First-principles data

When ordered Cd<sub>0.5</sub>Zn<sub>0.5</sub>Te (space group P3m1) (ε_[11-20] = -3%, uniaxial) is calculated with HSE06@PBE, the calculated direct band gap is 1.251 eV.

We ran HSE03 on Ba2 O6 Ti1 Zr1 (space group P4/mmm) and found that its calculated direct band gap is 3.440 eV.